At the PBEsol + dilute-defect thermodynamics with r²SCAN vibrations level, the Al self-interstitial (Al_i) in Al2Ca in Fd-3m (in an open site, not as a dumbbell, lowest such form found) (remark: not checked against measurements) shows a log10 of the equilibrium concentration per lattice site at 400 °C (stoichiometric crystal) of -18.0, a log10 of the equilibrium concentration per lattice site at 400 °C (0.2 at.% excess Al) of -15.9 and a log10 of the equilibrium concentration per lattice site at 400 °C (0.2 at.% excess Ca) of -20.4.
According to RPBE + dilute-defect thermodynamics with r²SCAN vibrations, Si on the W site (SiW) in WSi2 in I4/mmm (remark: not checked against measurements; may not be converged with the cell's size) has a log10 of the equilibrium concentration per lattice site at 400 °C (stoichiometric crystal) of -24.3, a log10 of the equilibrium concentration per lattice site at 400 °C (0.2 at.% excess Si) of -9.2 and a log10 of the equilibrium concentration per lattice site at 400 °C (0.2 at.% excess W) of -52.3.